Simulation summary

r2SCAN run on Ta2Ni/AlGaN2 (000-1) Schottky contact finished: areal energy density of the interface = 1.24 J/m2
r2SCAN run on ZrB12 on Si(111) finished: areal energy density of the interface = 1.35 J/m2
r2SCAN run on Tl/Cd2SeTe (110) Schottky contact finished: areal energy density of the interface = 0.23 J/m2
r2SCAN run on InP with a Ge0.7Hf0.3O1.71N0.19 overlayer (remark: a learned potential made the glass; this method failed its lab check) finished: density of the insulating layer = 5.287 g/cm³, ε_inf (insulator) = 3.266
r²SCAN+rVV10 with HSE06 band edges run on C2/m Pt3Si (10-1) on top of F-43m GaAs (110) (remark: this method failed a lab check: a barrier's change between two metals on one substrate) finished: Schottky barrier to the conduction band = 0.62 eV, Schottky barrier to the valence band = 0.68 eV
r2SCAN run on Y in place of Ni at the interface of NiSi(100) on Si(111), 0.65×10¹⁴ per cm² (remark: another sort of site lies lower; an idealized interface; this method failed its lab check) finished: change in n-type Schottky barrier height (doped − undoped) = 0.01 eV
r²SCAN+rVV10 with HSE06 band edges run on P6_3/mmc Cr2AlC (0001) on top of Pca2_1 ZrO2 (210) (remark: this method failed a lab check: a barrier's change between two metals on one substrate) finished: Schottky barrier to the conduction band = 1.33 eV, Schottky barrier to the valence band = 4.17 eV
r2SCAN run on WN/6H-SiC (0001) Schottky contact finished: areal energy density of the interface = 0.35 J/m2